CuHg2AlS4 (I-42m) was studied in r²SCAN, where its magnetic moment per atom equals 0.00 μB per atom.

Within r2SCAN+rVV10, ScVSi (P4/nmm) (remark: the magnetic order is undecided) is found to have a magnetic moment per atom of 0.20 μB per atom.

Ta5W4 (I4/mmm) was studied in r2SCAN+rVV10, where its magnetic moment per atom equals 0.00 μB per atom.

PbMg3V16O36 (I4) was studied in r2SCAN+U, where its magnetic moment per atom equals 0.00 μB per atom.

Within r2SCAN+rVV10, Pt2Bi3Sb (P2_1) is found to have a magnetic moment per atom of 0.00 μB per atom.

Sr24VW7O48 (P-1) was studied in r2SCANh (remark: the magnetic order is undecided), where its magnetic moment per atom equals 0.01 μB per atom.

Within r²SCAN, K3La(PO4)2 (P2_1/m) is found to have a magnetic moment per atom of 0.00 μB per atom.

Within r²SCAN, palmierite-type strontium orthovanadate is found to have a magnetic moment per atom of 0.00 μB per atom.

lanthanum oxytelluride (I4/mmm) was studied in r2SCAN+rVV10, where its magnetic moment per atom equals 0.00 μB per atom.

Ag2InAlSe4 (I-4) was studied in r²SCAN, where its magnetic moment per atom equals 0.00 μB per atom.

Within optB86b-vdW, Zr2SiAsTe2 (P-4m2) is found to have a magnetic moment per atom of 0.00 μB per atom.

KGaSi2O6 leucite (I4_1/a) was studied in r2SCAN+rVV10, where its magnetic moment per atom equals 0.00 μB per atom.

La3O3Se (R-3) was studied in r2SCAN+rVV10, where its magnetic moment per atom equals 0.00 μB per atom.

Within r²SCAN, Hf2BeB3 (Pmm2) is found to have a magnetic moment per atom of 0.00 μB per atom.

Within r2SCAN+rVV10, Sr2Hf7O16 (R-3) is found to have a magnetic moment per atom of 0.00 μB per atom.

praseodymium monophosphide (Fm-3m) was studied in r2SCAN+rVV10 (remark: 4f moments left out), where its magnetic moment per atom equals 0.00 μB per atom.

Within r²SCAN, CaLaFeTiO6 (P2_1) is found to have a magnetic moment per atom of 0.00 μB per atom.

Within r²SCAN, pyrochlore Ca2Ru2O7 is found to have a magnetic moment per atom of 0.00 μB per atom.

Within r2SCAN+rVV10, BiTiNbO6 (Pna2_1) is found to have a magnetic moment per atom of 0.00 μB per atom.

Within GGA-PBEsol, Hf3Ge (P4_2/n) is found to have a magnetic moment per atom of 0.00 μB per atom.

Cu2SiSe2S (Cmc2_1) was studied in r²SCAN, where its magnetic moment per atom equals 0.00 μB per atom.

SrLaN2 (C2/m) was studied in HSE, where its magnetic moment per atom equals 0.00 μB per atom.

Within r2SCAN+rVV10, CaAl2Si2-type BaCd2As2 (P-3m1) is found to have a magnetic moment per atom of 0.00 μB per atom.

Within r2SCANh, LaSc15Mo8O48 (Fmm2) is found to have a magnetic moment per atom of 0.00 μB per atom.